At the GGA-PBEsol level, ordered In0.5Al0.5N (P3m1, No. 156) (+2.25% uniaxial deformation along [1-100]) shows a hole effective mass mh* harmonically averaged over directions of 0.390 m₀, a strain-induced change in total energy of 4.015 meV/atom and an axial stress under uniaxial loading (tensile positive) of 4.639 GPa.
According to LDA, AlGaP2S8 (C2) has a conduction-band effective mass of 0.73 m₀.